DFT results

compound & space group & case & theory & remark & surface energy [J/m²] \\
\hline
scandium zirconium oxide Sc$_2$Zr$_2$O$_7$ & C2/m & (010) slab, 8.9 Å film & optB88-vdW & - & 1.21 \\
Ag2CuInS4 & I-4 & (100) surface, 5.6 Å film & PET-OMAD-S (machine-learned potential) & - & 0.41 \\
barium molybdenum oxide Ba$_3$MoO$_6$ & C2/m & (010) slab, 9.1 Å film & hybrid DFT (HSE06) & doubtful: the cells may differ in a second way, such as a distortion that only some of them made, so their differences needn't come from the stated change & 0.79 \\
hafnium vanadium carbide HfV$_3$C$_4$ & R$\bar{3}$m & (11$\bar{2}$0) slab, 7.5 Å film & r2SCAN+SOC & doubtful: it includes the strain energy of another functional's geometry & 3.10 \\